Simulation summary

At the SevenNet-0 (machine-learned potential) level, cesium palladium chloride (CsPdCl3) (space group No. 12) (remark: doubtful: it relaxed to a cell whose proportions differ from the given one's by over 8%) shows a V/N of 36.2 Å^3/atom.